wurtzite GaN (P63mc), Cu on Ga's site, net spin 2 μB at charge 0 and 1 μB at charge -1 | HISS (remark: such values missed their lab check) | lattice relaxation energy in charge state 0, starting from the relaxed structure of charge state -1 0.50 eV | electron–phonon coupling strength (Huang–Rhys factor) in charge state 0, from the geometry of charge state -1 16 | effective phonon energy at charge 0, 0/-1 configuration coordinate 24 meV | lattice relaxation energy in charge state -1, starting from the relaxed structure of charge state 0 0.76 eV | electron–phonon coupling strength (Huang–Rhys factor) in charge state -1, from the geometry of charge state 0 21 | effective phonon energy at charge -1, 0/-1 configuration coordinate 32 meV
H<sub>2</sub>S bound to hydroxylated monoclinic HfO<sub>2</sub>(001), areal density of bridging OH 7.6/nm², coverage 0.95 per nm², intact | rev-vdW-DF2//r²SCAN+rVV10 (remark: not checked against measurements) | E<sub>slab</sub>+ads − E<sub>slab</sub> − E<sub>ads</sub>,free -0.55 eV
O vacancy near the amorphous HfO<sub>2</sub>/amorphous InGaZn<sub>4</sub>O<sub>7</sub> interface, 6.6 Å into the amorphous InGaZn4O7 from interface 2, at a site bonded to 1 Ga + 1 In + 2 Zn | HISS (remark: one site in one model; a lower structure may be missing; the same calculation in HSE06 missed its lab check) | disproportionation energy U_eff for 2 D^q → D^(q+1) + D^(q−1), q = +1 -1.08 eV
pair of neutral Cr and Lu atoms in vacuum, lowest electronic state found, head-on collision, by centre-of-mass energy | scalar-relativistic r²SCAN (remark: not checked against measurements) | distance of closest approach at 1000 eV 0.620 Å | distance of closest approach at 3000 eV 0.4475 Å
gas-phase reaction Si(NHiPr)(OMe)3 → Si(OMe)3 + NHiPr | CCSD(T)//PBE0-D3(BJ) (remark: not checked against measurements) | bond dissociation enthalpy, ΔH_298 462.6 kJ mol⁻¹
glassy SiO<sub>2</sub> of low density, one N2 molecule, at one cell's lowest site, centred 3.26 Å from the nearest atom of the undisturbed glass, closest contact N to O 3.17 Å, at rest | r²SCAN+rVV10 (remark: the glass is a bond-switching model) | rigid-host harmonic ω<sub>max</sub> of the guest 2500 cm-1 | 2nd highest harmonic eigenfrequency of the guest with the glass immobilised 110 cm-1 | 3rd highest harmonic vibrational wavenumber of the guest in the rigid glass 70 cm-1 | rigid-host harmonic frequency ω of guest mode 4 (in descending order of frequency) 70 cm-1 | rigid-host harmonic frequency ω of guest mode 5 (in descending order of frequency) 40 cm-1 | rigid-host harmonic frequency ω of guest mode 6 (in descending order of frequency) 40 cm-1
antiparallel bilayer of PtS2 on GaS midway between AbbA BaC and AbbA CbA stacking, sites lettered from the bottom, anions in capitals, strained to a common lattice | HSE06-D3(BJ) on r²SCAN+rVV10 geometries (remark: not checked against measurements; sensitive to the layer spacing, which this method didn't relax) | ΔE<sub>stack</sub> w.r.t. AbbA BaC 17.92 meV per unit cell
the reaction H2* + I* → HI* + H* on Si-terminated tetragonal MoSi2(112) | r²SCAN+rVV10//rev-vdW-DF2 (remark: the same calculation in rev-vdW-DF2 missed its lab check) | energy barrier measured from the isolated adsorbed reactants 0.85 eV